Simulation summary

r2SCAN gives La₂Fe₂CoPtB₄ [C222] a density of 8.089 g/cm³, a mean distance to the nearest neighbour of 2.200 Å, a lattice constant a of 5.252 Å, a lattice constant b of 10.22 Å, a lattice constant c of 5.255 Å and a mean distance from Co to its 4 nearest neighbours of 1.936 Å.
r2SCAN predicts that YTaNbGe₂ [F222] has a density of 8.679 g/cm³, a mean distance to the nearest neighbour of 2.678 Å, a mean distance from Ta to its 8 nearest neighbours of 2.762 Å and a mean distance from Nb to its 8 nearest neighbours of 2.762 Å.
r2SCAN gives V₂Cu₅Ni [P4̄m2] a density of 8.428 g/cm³, a mean distance to the nearest neighbour of 2.461 Å, a lattice constant a of 4.051 Å, a lattice constant c of 5.742 Å, a mean distance from Ni to its 12 nearest neighbours of 2.600 Å and a mean distance from Cu to its 12 nearest neighbours of 2.611 Å.
r2SCAN gives TiAl₃Ir₄Co₁₆ [P4̄3m] (remark: doubtful) a density of 10.58 g/cm³, a mean distance to the nearest neighbour of 2.451 Å, a lattice constant a of 6.610 Å, a mean distance from Ti to its 16 nearest neighbours of 2.772 Å and a mean distance from Al to its 16 nearest neighbours of 2.768 Å.
HSE06 gives ZnCdSi₂As₄ [C2] a density of 4.866 g/cm³, a mean distance to the nearest neighbour of 2.409 Å, a mean distance from Zn to its 4 nearest neighbours of 2.496 Å and a mean distance from Cd to its 4 nearest neighbours of 2.617 Å.
r2SCAN gives Sc4Ni3PtPd4Zn2Cd2 [Fmm2] a density of 8.830 g/cm³, a mean distance to the nearest neighbour of 2.711 Å, a lattice constant a of 8.305 Å, a lattice constant b of 8.362 Å, a lattice constant c of 14.43 Å and a mean distance from Pt to its 12 nearest neighbours of 2.841 Å.
r2SCAN gives BaSrAl4S4Se4 [C222] a density of 3.474 g/cm³, a mean distance to the nearest neighbour of 2.437 Å, a lattice constant a of 6.083 Å, a lattice constant b of 11.00 Å, a lattice constant c of 11.10 Å and a mean distance from Ba to its 8 nearest neighbours of 3.328 Å.
r2SCAN gives Sc4Ni3In [C2/m] a density of 5.657 g/cm³, a mean distance to the nearest neighbour of 2.703 Å and a mean distance from In to its 14 nearest neighbours of 3.041 Å.
HSE06 gives SrPbTa₂O₇ [C2] a density of 6.426 g/cm³, a mean distance to the nearest neighbour of 1.969 Å, a lattice constant a of 6.700 Å, a lattice constant b of 10.37 Å, a lattice constant c of 5.848 Å and a β of the conventional cell of 102.1 °.
r2SCAN predicts that Hf₂Ti₂CrN₄ [Cm] has a density of 9.146 g/cm³, a mean distance to the nearest neighbour of 2.079 Å, a lattice constant a of 9.607 Å, a lattice constant b of 4.407 Å, a lattice constant c of 6.785 Å and a β of the conventional cell of 134.9 °.
PBEsol gives Cd₃ZnTeSe₃ [Cm] a density of 5.722 g/cm³, a mean distance to the nearest neighbour of 2.540 Å, a lattice constant a of 8.600 Å, a lattice constant b of 8.564 Å, a lattice constant c of 7.396 Å and a β of the conventional cell of 125.2 °.
PBEsol gives MgZnCd₂O₄ [Pmmm] a density of 6.774 g/cm³, a mean distance to the nearest neighbour of 2.257 Å, a lattice constant a of 3.208 Å, a lattice constant b of 4.523 Å, a lattice constant c of 6.395 Å and a mean distance from Cd to its 6 nearest neighbours of 2.264 Å.
PBEsol predicts that Ba₆ZnHg₂In₃ [Immm] has a density of 6.455 g/cm³, a mean distance to the nearest neighbour of 3.560 Å, a lattice constant a of 5.822 Å, a lattice constant b of 8.268 Å, a lattice constant c of 17.47 Å and a mean distance from Zn to its 8 nearest neighbours of 3.556 Å.
r2SCAN predicts that Pt2Al [Pnma] has a density of 15.81 g/cm³, a mean distance to the nearest neighbour of 2.549 Å, a lattice constant a of 5.413 Å, a lattice constant b of 4.076 Å, a lattice constant c of 7.941 Å and a mean distance from Pt to its 12 nearest neighbours of 2.785 Å.
r2SCAN predicts that Sc₃InSi₄O₁₄ [R3̄m] has a density of 4.778 g/cm³, a mean distance to the nearest neighbour of 1.849 Å, a lattice constant a of 6.619 Å, a lattice constant c of 16.11 Å, a mean distance from In to its 2 nearest neighbours of 2.048 Å and a mean distance from Sc to its 2 nearest neighbours of 2.014 Å.
HSE06 predicts that ScInGaCrO₆ [R3] has a density of 5.771 g/cm³, a mean distance to the nearest neighbour of 1.990 Å, a lattice constant a of 5.180 Å, a lattice constant c of 14.02 Å, a mean distance from In to its 6 nearest neighbours of 2.197 Å and a mean distance from Ga to its 6 nearest neighbours of 2.011 Å.
r2SCAN gives Pt₂CoNiAl₆ [Pm] a density of 7.563 g/cm³, a mean distance to the nearest neighbour of 2.439 Å, a lattice constant a of 5.051 Å, a lattice constant b of 4.093 Å, a lattice constant c of 7.112 Å and a β of the conventional cell of 90.17 °.
HSE06 gives Al₃Ga₃PAs₂Sb₃ [Cm] a density of 4.545 g/cm³, a mean distance to the nearest neighbour of 2.481 Å, a lattice constant a of 13.79 Å, a lattice constant b of 4.162 Å, a lattice constant c of 11.77 Å and a β of the conventional cell of 115.2 °.
r2SCAN gives TlIn₂WO₃F₃ [R3] a density of 6.750 g/cm³, a mean distance to the nearest neighbour of 2.153 Å, a lattice constant a of 6.662 Å, a lattice constant c of 13.88 Å, a mean distance from Tl to its 6 nearest neighbours of 2.815 Å and a mean distance from In to its 6 nearest neighbours of 2.767 Å.
r²SCAN+rVV10 predicts that Mo₂Sn₂Se₅S₃ [Pm] has a density of 5.572 g/cm³, a mean distance to the nearest neighbour of 2.513 Å, a lattice constant a of 6.505 Å, a lattice constant b of 3.449 Å, a lattice constant c of 12.24 Å and a β of the conventional cell of 92.42 °.
r2SCAN predicts that Zr₄Ir₄Cu₄AlGa₃ [P4̄3m] has a density of 10.84 g/cm³, a mean distance to the nearest neighbour of 2.713 Å, a lattice constant a of 6.289 Å, a mean distance from Al to its 8 nearest neighbours of 2.707 Å and a mean distance from Ga to its 8 nearest neighbours of 2.729 Å.
r2SCAN predicts that Hf₃ZrCo₄Zn₄ [Cm] has a density of 10.47 g/cm³, a mean distance to the nearest neighbour of 2.547 Å, a lattice constant a of 7.974 Å, a lattice constant b of 10.09 Å, a lattice constant c of 4.858 Å and a β of the conventional cell of 114.1 °.
r2SCAN gives RbTlLiMnH₆ [P3m1] a density of 4.304 g/cm³, a mean distance to the nearest neighbour of 1.920 Å, a lattice constant a of 5.704 Å, a lattice constant c of 4.900 Å, a mean distance from Tl to its 9 nearest neighbours of 2.817 Å and a mean distance from Rb to its 9 nearest neighbours of 2.973 Å.
r2SCAN predicts that Zr₂TiNi₄Si₄ [Imm2] has a density of 6.370 g/cm³, a mean distance to the nearest neighbour of 2.410 Å, a lattice constant a of 3.790 Å, a lattice constant b of 6.367 Å, a lattice constant c of 12.48 Å and a mean distance from Ti to its 6 nearest neighbours of 2.716 Å.
PBEsol predicts that TlInTe [Cmc2₁] has a density of 7.630 g/cm³, a mean distance to the nearest neighbour of 3.118 Å, a mean distance from In to its 6 nearest neighbours of 3.158 Å and a mean distance from Tl to its 6 nearest neighbours of 3.269 Å.
r2SCAN gives Sc4Ni3PtCu4Sn4 [P-43m] a density of 8.338 g/cm³, a mean distance to the nearest neighbour of 2.719 Å, a lattice constant a of 6.341 Å, a mean distance from Pt to its 8 nearest neighbours of 2.791 Å and a mean distance from Ni to its 8 nearest neighbours of 2.731 Å.
r2SCAN predicts that KReClF₅ [I4mm] has a density of 2.967 g/cm³, a mean distance to the nearest neighbour of 2.029 Å, a lattice constant a of 6.298 Å, a lattice constant c of 10.04 Å, a mean distance from F to its nearest neighbour of 1.901 Å and a mean distance from Cl to its nearest neighbour of 2.301 Å.
PBEsol gives Co2AgAl2 [I4/mmm] a density of 7.121 g/cm³, a mean distance to the nearest neighbour of 2.510 Å and a mean distance from Ag to its 14 nearest neighbours of 2.907 Å.
r2SCAN predicts that Hf₅ZrC₄N₂ [C2/m] has a density of 11.96 g/cm³, a mean distance to the nearest neighbour of 2.277 Å, a lattice constant a of 16.95 Å, a lattice constant b of 3.259 Å, a lattice constant c of 5.648 Å and a β of the conventional cell of 109.5 °.
r2SCAN predicts that Ti₃InO [Cmcm] has a density of 6.103 g/cm³, a mean distance to the nearest neighbour of 2.231 Å, a lattice constant a of 3.059 Å, a lattice constant b of 11.09 Å, a lattice constant c of 8.800 Å and a mean distance from In to its 8 nearest neighbours of 2.879 Å.
PBEsol gives Y₂Co₃Rh [R3̄m] (remark: not the ground state) a density of 8.305 g/cm³, a mean distance to the nearest neighbour of 2.639 Å, a lattice constant a of 4.944 Å, a lattice constant c of 12.96 Å and a mean distance from Co to its 6 nearest neighbours of 2.511 Å.
r2SCAN predicts that Co₄Ni₂Al₉ [R3] has a density of 4.932 g/cm³, a mean distance to the nearest neighbour of 2.407 Å, a lattice constant a of 6.905 Å, a lattice constant c of 14.58 Å, a mean distance from Co to its 11 nearest neighbours of 2.515 Å and a mean distance from Ni to its 11 nearest neighbours of 2.529 Å.